Computed values

Formula, Space group, Case, Theory, Remark, Result
SiH3* on Si/Ti-terminated Ti5Si3(0001), -, 1.44 nm² cell, RPBE//rev-vdW-DF2, not checked against measurements; its magnetic state may differ from rev-vdW-DF2's; the program warned about an electronic state, "adlayer formation energy per adsorbate at 0.7/nm², with gaseous SiH4 and H2 as reference states -1.48 eV; adlayer formation energy per adsorbate at 2.8/nm², with gaseous SiH4 and H2 as reference states -1.12 eV; adlayer formation energy per adsorbate at 3.5/nm², with gaseous SiH4 and H2 as reference states -0.89 eV; adlayer formation energy per adsorbate at 6.3/nm², with gaseous SiH4 and H2 as reference states -0.37 eV"
clean C54-TiSi2(001), -, "Si atom (bonded to 3 H, and to Si and Ti of the surface) of intact adsorbed Si2H6, coverage 0.64 per nm²", RPBE ΔSCF on r²SCAN+rVV10 geometries, "not checked against measurements; the thin slab distorts; the surface is metastable, as it has a lower form; partly dissociated, with a bond stretched by over 18%; at best metastable, as a reacted form is lower", Si 2p3/2 core-level shift relative to Si bonded to 3 H and one Si in gas-phase Si2H6 after adding the work function of the adsorbate-free surface -2.96 eV
zirconium trialuminide (Al3Zr), "I4/mmm, #139", "Co-on-Zr substitution, D023 structure", PBEsol + defect scattering theory, not checked against measurements; it's magnetic in only some functionals, orientationally averaged specific residual resistivity (dilute limit) 61.4 μΩ cm per at.%
a-SiO2 (4.1 Si-CH3/nm²), -, "reaction RuO4 → RuO4 (which only trades O with the surface, and is left with no bond to it), 1.45 nm² cell", r²SCAN+rVV10, this method missed its lab check on barriers; a lower path may exist; may include the release of crowding strain; one patch of a glass that a learned potential made; the saddle may be that of another motion; the slab may have a lower form, apparent barrier (transition state vs. separated reactants) 1.92 eV
gas-phase oxygen transfer Ru(PhEt) + N2O → RuO(PhEt) + N2, -, PhEt: ethylbenzene, ωB97M-V//ωB97X-D3(BJ) (ωB97X-V for some structures), -, κ_Eckart at 100 °C for the highest TS on the triplet path 1; κ_Eckart at 200 °C for the highest TS on the triplet path 1; κ_Eckart at 300 °C for the highest TS on the triplet path 1; κ_Eckart at 400 °C for the highest TS on the triplet path 1
aqueous reaction with reactants HF and Si(OH)2(NH2)2 and products NH3 and SiF(OH)2(NH2), -, "undissociated molecules at 1 mol/L in pure water, no explicit solvent", DLPNO-CCSD(T)/CBS//B3LYP-D4 plus ωB97M-V/SMD solvation, checked against only a few measurements; the continuum hydrates HF too weakly, Gibbs free energy change for the reaction at 25 °C -85.8 kJ mol⁻¹
tetragonal (P42/nmc) Hf0.5Zr0.5O2 doped with 18.8 at.% Ti (cation basis), -, "stress-free, one quasi-random Hf13Zr13Ti6O64 cell", HSE06 hybrid DFT, "not checked against measurements; the tetragonal cell is distorted, and is tetragonal only on average", "pseudocubic lattice parameter, shortest axis 5.037 Å; second-longest pseudocubic lattice parameter 5.050 Å; longest edge of the pseudocubic cell 5.272 Å"
atomic N adsorbed on Mo/N-terminated β-Mo2N(001), -, -, rev-vdW-DF2, this method missed its lab check, E_form using NH3 gas and H2 gas as references -0.46 eV
a parallel bilayer of BN sliding from Ab Bc to Ab Ca stacking, -, "under a vertical pressure of 0.5 GPa, sites lettered from the bottom, anions in capitals", rev-vdW-DF2, not checked against measurements, in-plane lattice constant held at the single-layer value 2.509 Å; change in the potential step ΔV = V(vacuum above) − V(vacuum below) -299.4 mV; 2D ferroelectric polarization (half the magnitude of the out-of-plane dipole change per area on switching) 1.325 pC/m; monolayer C11^2D 290.0 N/m; monolayer C12^2D 63.8 N/m
O at the Σ5 [001] symmetric tilt grain boundary with (210) boundary plane in fcc Ir, -, "interstitial, 6.05 solute atoms per nm²", r²SCAN + Landauer transport, this method missed its lab check on pure metals' clean boundaries; the solute changed the boundary's structure; may not be converged, additional specific resistance due to the solute 0.219 fΩ m²; areal resistance 0.677 fΩ m²; mean electron reflectance 58.1 %; specific Landauer conductance (per unit area) 0.8585 ×10¹⁵ S/m²
"hydrogenated amorphous silicon, with 10% H (modelled as H12Si108)", -, "one H2 molecule, at one cell's lowest site, centred 2.7 Å from the nearest atom of the undisturbed glass, closest contact H to H 2.37 Å, at rest", r²SCAN+rVV10, a learned potential made the glass, "highest harmonic frequency of the guest (host atoms fixed) 4310 cm⁻¹; 2nd largest harmonic wavenumber of the guest species with the host immobilized 240 cm⁻¹; ω_harm of the guest (3rd highest mode, fixed host) 160 cm⁻¹"
zinc-blende boron monophosphide, "F-43m, #216", "Sn-on-P substitution, charge -1", DFT (PBEsol), -, nearest-neighbor Sn–B distance (4 B atoms) 2.16 Å; k_stretch(Sn–B) for the 4 nearest B atoms 10.7 eV/Å²
"Sc-Nb co-doped m-ZrO2 (P21/c), 12.5 cat% Sc and 12.5 cat% Nb", -, "stress-free, one quasi-random Zr24Sc4Nb4O64 cell", r2SCAN meta-GGA, -, "orientationally averaged static dielectric constant, clamped cell 21.4; lowest principal low-frequency permittivity at constant strain, electronic plus ionic 17.2; intermediate principal clamped static permittivity ε^S 22.5; greatest principal value of the static relative permittivity tensor at zero strain change 24.5"
wet-etch reaction in which aqueous OH⁻ breaks the Si-Si bond of silicon modeled as a SiH(SiH3)F-SiH3 cluster, -, "3 further explicit waters, etchant at 1 mol/L, an alternative to the lowest path found, associative path", r²SCAN-D4/SMD//B3LYP-D4, this method missed its lab check, Gibbs free energy of activation ΔG‡ at 25 °C for the greatest climb from the reactants or any previously reached minimum 33.9 kJ mol⁻¹
Ga-Zn-O in the amorphous phase (Ga:Zn at. ratio 5:1), -, "O atom (bonded to 3 Ga; 3.07 Å from the defect) at an O vacancy (charge 0; the missing O was bonded to 2 Ga and 2 Zn; nearest metals Zn at 1.6 Å, Ga at 1.6 Å, Zn at 2.2 Å, Ga at 2.3 Å and Ga at 3.2 Å)", HSE06 on r²SCAN geometries, such values missed their lab check; a learned potential made the glass, ¹⁷O quadrupole coupling constant (C_Q) 5.94 MHz
gaseous SiMeI⁺, -, "doublet, cation of: iodo(methyl)silicon", ωB97X-D3(BJ), -, interatomic distance d(Si-C) 1.847 Å; interatomic distance d(Si-I) 2.317 Å; θ(C–Si–I) 121 deg